Simulation summary

crystal, system, method, remark, average energy above the valence band maximum of the Sc d level in the conduction band [eV], "bottom of the Sc d level in the conduction band, measured from the valence band maximum [eV]", "top of the Sc d states in the conduction band, measured from the valence band maximum [eV]", Sc d-level filling in the conduction band [%], Sc weight (Sc d level in CB) [%]
"Sc-doped GaAs (F-43m, 6.25% of Ga sites substituted, 1.4×10²¹ cm⁻³)", "periodic array of neutral dopants, at the undoped r2SCAN lattice, no spin-orbit coupling", TASK on r2SCAN geometries, not checked against measurements, 3.02, 2.07, 4.60, 0.0, 48
F-43m InP containing 6.1×10²⁰ cm⁻³ of Sc_In defects (3.12% of In sites), "periodic array of neutral dopants, at the undoped r2SCAN+rVV10 lattice, no spin-orbit coupling", DFT-r2SCAN, not checked against measurements, 2.19, 1.99, 2.52, 0.0, 49